Computed values

Ti3Ir2Ga3 (P-62m) | r²SCAN | formation energy: -0.72 eV per atom
SrCaAuGa (R3m, rhombohedral) | optB86b-vdW (remark: doubtful: it includes the strain energy of another functional's geometry) | formation energy: -0.52 eV per atom
Mg2Ge4Te3Se3 (Cm, monoclinic) | TM (remark: doubtful: it includes the strain energy of another functional's geometry) | formation energy: -0.39 eV per atom
CdMnTe2 (Pmm2, orthorhombic) | r²SCAN+rVV10 (remark: not the ground state) | formation energy: -0.52 eV per atom
Ba4SrTe5 (R-3m) | rev-vdW-DF2 | formation energy: -1.82 eV per atom
Ag3In3Te5Se (Cm, monoclinic) | LDA | formation energy: -0.20 eV per atom
Mg2Zn2STe3 (Cm) | r²SCAN+D3(BJ)-ATM (remark: doubtful: it includes the strain energy of another functional's geometry) | formation energy: -0.88 eV per atom
Al2AsSb (P3m1) | PBEsol | formation energy: -0.24 eV per atom
VSn3O8 (Immm) | HSE06 | formation energy: -1.88 eV per atom
HfRh (Cmcm, orthorhombic) | HSE06 (remark: doubtful: it includes the strain energy of another functional's geometry) | formation energy: -1.04 eV per atom [expt.: HfRh (phase not stated): formation enthalpy = -191.6 kJ/mol (calorimeter at 1400 K, high-temperature mixing calorimetry)]
MgPb2SSe2 (Cmc21, orthorhombic) | WC (remark: doubtful: it includes the strain energy of another functional's geometry) | formation energy: -0.75 eV per atom
Sr2Pd2Mn2SiGe3 (C2, monoclinic) | PET-OMat-S (machine-learned potential) | formation energy: -0.53 eV per atom
ZrVCu2Ge4 (P4mm) | OFR2 (remark: doubtful: it includes the strain energy of another functional's geometry) | formation energy: -0.30 eV per atom
Ag5Sn (C2, monoclinic) | LDA (remark: doubtful: it includes the strain energy of another functional's geometry) | formation energy: 0.00 eV per atom
MgLaNi2As2 (P-3m1) | PBEsol | formation energy: -0.81 eV per atom
Ba2SrTe3 (P-3m1, trigonal) | PBEsol | formation energy: -1.77 eV per atom
AlAu2Cu9 (P-3m1, trigonal) | WC | formation energy: -0.06 eV per atom
Sr2SeI2 (P-3m1, trigonal) | optB88-vdW | formation energy: -2.17 eV per atom
Y4RuAg3 (P4/mmm, tetragonal) | rev-vdW-DF2 | formation energy: -0.37 eV per atom
WRh3Al4 (Pmmm, orthorhombic) | r²SCAN | formation energy: -0.80 eV per atom
Sr2PdH4 (I4/mmm, tetragonal) | r²SCAN | formation energy: -0.63 eV per atom
Lu3AgGa2 (P4/mmm, tetragonal) | rev-vdW-DF2 (remark: doubtful: it includes the strain energy of another functional's geometry) | formation energy: -0.47 eV per atom
Y3RhGa3Si2 (P-62m) | HSE06 | formation energy: -0.93 eV per atom
BaZn2GaSn (I4mm, tetragonal) | r²SCAN+SOC | formation energy: -0.43 eV per atom
NiSbTe (P3m1, trigonal) | RPA@r²SCAN (remark: doubtful: it includes the strain energy of another functional's geometry) | formation energy: -0.17 eV per atom
BaAgZnIn (R3m, rhombohedral) | r²SCAN | formation energy: -0.29 eV per atom
VB4 (Immm, orthorhombic) | r²SCAN | formation energy: -0.32 eV per atom
HfNiCuAl (F-43m, cubic) | SCAN | formation energy: -0.58 eV per atom
Pb3MgSnS5 (R3m, rhombohedral) | PBEsol | formation energy: -0.69 eV per atom
TiCu2Al (P4mm, tetragonal) | MACE-MPA-0 (machine-learned potential) | formation energy: -0.21 eV per atom
Re3Si4 (I4/mmm, tetragonal) | PBEsol | formation energy: -0.35 eV per atom
SrNiAu2 (R3m) | RPA@r²SCAN | formation energy: -0.32 eV per atom